| crystal | system | functional | remark | binding energy E_b of the hafnium 4f7/2 level with respect to the vacuum level of the surface without adsorbates (calibrated to one measured line) [eV] |
|---|---|---|---|---|
| amorphous HfO2 surface with F at an areal density of 6.7 atoms/nm² | surface Hf atom (bonded to 5 O and F; 4.0 Å below the adsorbate-free surface's top heavy atom) beside reacted SiCl4 (split into Cl3Si (on O) and Cl (on Hf)), coverage 0.84 per nm² | r2SCAN ΔSCF on r2SCAN+rVV10 geometries | its lab check passed, but had no case like this; one small patch, and a learned potential made the glass; the surface is metastable, as it has a lower form; its calibration, in a metal, may not carry over; other products may be lower; less sure for a transition metal in a compound | 22.53 |